r²SCAN run on Hf5ZnB8 [P-6m2] finished: formation energy = -0.92 eV per atom
r²SCAN+rVV10 run on HfOS [P213] finished: formation energy = -2.85 eV per atom
r²SCAN+rVV10 run on Ba5Sb3Br [P63/mcm] finished: formation energy = -1.58 eV per atom
r²SCAN run on Ti6SnN3 [P63/mmc] finished: formation energy = -1.32 eV per atom